First-principles data

CoCd<sub>2</sub>O<sub>3</sub> (Cc, no. 9) by GGA-PBEsol (remark: not the ground state) → enthalpy of formation -0.85 eV/atom
NaCuHgSnS<sub>4</sub> (I-4, no. 82), in the AgCuHgSnS<sub>4</sub> lattice by AM05 → calculated band-gap energy 0.36 eV
Be2Mg3Se5 (R3m) by LAK → conduction-band effective mass 0.40 m0
Y3CuNi2 (P4/mmm) by GGA-PBEsol → lowest Γ-point phonon frequency excluding acoustic modes (imaginary reported as negative) 62.87 1/cm
La<sub>2</sub>PtRhP<sub>2</sub> (P-6m2, no. 187) by HSE06 (remark: doubtful: it includes the strain energy of another functional's geometry) → enthalpy of formation -1.54 eV/atom
α-AuO<sub>2</sub>F<sub>6</sub>, at p = 1 GPa by vdW-DF-C09 → max. atomic spin moment m<sub>s</sub> 0.502 μ_B
MgZn7S2O6 (P3m1) by SevenNet-l3i5 (machine-learned potential) → atomic volume 14.0 A^3/atom
YAu<sub>5</sub> (P4/mmm, no. 123) by GGA-PBEsol → in-plane ρλ product 13.32 10⁻¹⁶ Ω m², product of resistivity and electron mean free path along the c direction 13.25 10⁻¹⁶ Ω m², Hill-averaged Poisson ratio 0.393, longitudinal sound velocity v<sub>l</sub> (polycrystalline) 3.319 km/s, shear sound speed (polycrystalline) 1.391 km/s, θ<sub>D</sub>^el 176.3 K
scheelite CaWO<sub>4</sub>, under +3.38% shear between [110] and [001] by PET-MAD-S 1.6 (machine-learned potential) (remark: without LO-TO splitting) → highest phonon wavenumber at q = 0 (without LO–TO splitting) 934 1/cm [experiment: unstrained CaWO4 (scheelite, I41/a): highest zone-centre phonon = 912 cm⁻¹ (single crystal, Raman, Ag mode)]
Rb<sub>3</sub>Bi<sub>3</sub>Te<sub>2</sub>SSe<sub>3</sub> (Cm, no. 8) by r²SCAN → calculated band-gap energy 1.35 eV
Zn2SeTe (Pmn21) by r²SCAN → harmonic average of the effective mass of holes over crystal directions 0.431 m0
Mg<sub>4</sub>Mn<sub>4</sub>Sn<sub>2</sub>SiGe (Imm2, no. 44) by HSE06 → enthalpy of formation -0.15 eV/atom
Cu<sub>2</sub>PbGeCl<sub>6</sub> (R-3, no. 148) by r²SCAN → harmonic average of the effective mass of holes over crystal directions 2.166 m0
Fe2GaAl (I4/mmm) by GGA-PBEsol → unit-cell parameter a 4.028 angstrom, unit-cell edge length c 5.692 angstrom, volumetric mass density 7.494 g/cm3, average nearest-neighbor distance 2.466 angstrom, mean nearest-neighbour (NN) distance of aluminum for a coordination number of 8 2.466 angstrom
Ti<sub>2</sub>O (Cmcm, no. 63) by SCAN (remark: doubtful: it includes the strain energy of another functional's geometry) → enthalpy of formation -1.98 eV/atom
MgAgF4 (P21/c) by SevenNet-l3i5 (machine-learned potential) (remark: doubtful: the cell is unstable against strain in DFT) → K<sub>0</sub> 62 GPa
TiCoNiAl (Pmmm, no. 47) by HSE06 → calculated band-gap energy 0.00 eV
Mg<sub>2</sub>ScNbO<sub>6</sub> (R3, no. 146) by optB86b-vdW → harmonic average of the effective mass of holes over crystal directions 2.017 m0
Y<sub>2</sub>Ge<sub>2</sub>O<sub>7</sub> (C2/m, no. 12), +1% equibiaxial strain in (001) by HSE06 → maximum first-shell Ge–neighbour separation r<sub>max</sub> 1.751 angstrom, relative change in the (001) interplanar spacing -1.129 %
stannite-type Cu<sub>2</sub>HgGeS<sub>4</sub> by HSE06 → calculated band-gap energy 1.19 eV [experiment: Cu2HgGeS4 (high-temperature orthorhombic, Pmn21): band gap = 1.6 eV]
FeGa (P6/mmm, no. 191) by GGA-PBEsol → density of states within about 0.2 eV of the Fermi energy 0.516 states/eV per atom, spin polarization near the Fermi level -10.71 %, G<sub>Hill</sub> 71.22 GPa, Hill-averaged Young's modulus 182.9 GPa, elastic constant C<sub>11</sub> 265.4 GPa, elastic constant C<sub>12</sub> 123.1 GPa
CdCu (P4/mmm, no. 123) by GGA-PBEsol → atomic volume 15.3 A^3/atom
NaScBi<sub>2</sub>O<sub>6</sub> (R3, no. 146), +3% equibiaxial strain in (0001) by LDA (remark: doubtful) → orientationally averaged electronic relative permittivity ε<sub>r</sub>,∞ 7.181, direction-averaged n(0) 2.680
BePbZn<sub>2</sub>S<sub>4</sub> (I-42m, no. 121) by B3LYP+SOC → K<sub>0</sub> 59 GPa
ZrRuNiZn (F-43m) by r²SCAN (remark: doubtful: two programs disagree under PBEsol) → room-temperature resistivity 20.0 μΩ-cm
La<sub>3</sub>FeSb (P4mm, no. 99) by HSE06 → density of states within about 0.2 eV of the Fermi energy 0.641 states/eV per atom
Pd<sub>2</sub>AgAu (P2/m, no. 10) by r²SCAN → volumetric mass density 13.37 g/cm3, average nearest-neighbor distance 2.829 angstrom, mean nearest-neighbour (NN) distance of silver for a coordination number of 12 2.832 angstrom, mean nearest-neighbour (NN) distance of gold for a coordination number of 12 2.832 angstrom
TiMoSi<sub>2</sub> (Pmn2<sub>1</sub>, no. 31) by GGA-PBEsol → G<sub>Hill</sub> 102.8 GPa, Hill-averaged Young's modulus 260.2 GPa, Hill-averaged Poisson ratio 0.265, longitudinal sound velocity v<sub>l</sub> (polycrystalline) 7.421 km/s, shear sound speed (polycrystalline) 4.195 km/s, θ<sub>D</sub>^el 573.5 K
Y4AgZn (P4/mmm) by MACE-MPA-0 (machine-learned potential) → atomic volume 27.1 A^3/atom
BaCdCO3F2 (P63/m) by LDA (remark: doubtful: it includes the strain energy of another functional's geometry) → enthalpy of formation -2.53 eV/atom
SnGe2Br6 (C2/m) by EV93 (remark: doubtful) → harmonic average of the effective mass of holes over crystal directions 1.792 m0
Sr<sub>2</sub>AuO<sub>4</sub> (I4/mmm, no. 139), in the Sr<sub>2</sub>CuO<sub>4</sub> lattice by HSE06 → calculated band-gap energy 0.00 eV